- YScAsTe in Cm, No. 8: r²SCAN ρ_calc 5.579 g/cm3, mean nearest-neighbour (NN) spacing 2.819 Å, lattice parameter a 7.089 Å, length of lattice vector b 12.30 Å, c-axis lattice parameter 7.274 Å, conventional unit cell angle β 108.7 degrees
- Sc5Pd4Al in P4/mmm, (110) surface, 9.3 Å film: HSE theoretical energy gap 0.00 eV
- BaPd2Sn2(100) in P4/nmm, No. 129, 9.5 Å thick: GGA-PBEsol γ_surf 0.84 J m⁻²
- Sc3Pd2 in R-3, No. 148, point defect W_{Sc} (10-fold site), 1 in every 18 substituted: r2SCAN+SOC average DOS within approximately ±0.4 eV of the Fermi level 0.961 states/eV per atom
- L10 PtHg(110), 16.8 Å thick: r²SCAN γ_surf 0.95 J m⁻²
- FeCo3 in R-3m: SevenNet-0 (machine-learned potential) cell volume per atom 10.0 A^3/atom
- TaGa2Al, (100) film, about 11 Å thick ({110} on the underlying tetragonal axes): HSE average DOS within approximately ±0.2 eV of the Fermi level 0.273 states/eV per atom
- galena (lead monosulfide) in Fm-3m, No. 225, point defect Mg_{Pb}, 6.25% Mg doping: HSE theoretical maximum gap around the Fermi energy 0.830 eV, theoretical energy gap between occupied and unoccupied states 0.830 eV [observed: undoped PbS (galena, Fm-3m): band gap 0.4 eV]